{"compound": "triclinic CaVF6", "space_group": "No. 2", "method": "r2SCAN+U shifted to the HSE06 gap", "refractive index at 589 nm in a direction 59° from the a axis": 1.51, "refractive index n at 27° from [010] (λ = 589 nm)": 1.52, "refractive index at 589 nm at 40° to the c axis": 1.53}
{"compound": "triclinic Ni5(SeO3)4Br2", "space_group": "No. 2", "method": "r2SCAN+U shifted to the HSE06 gap", "refractive index at 589 nm at 35° to the c axis": 1.97, "refractive index at 589 nm at 58° to the c axis": 1.99, "refractive index at 589 nm in a direction 40° from the a axis": 2.03}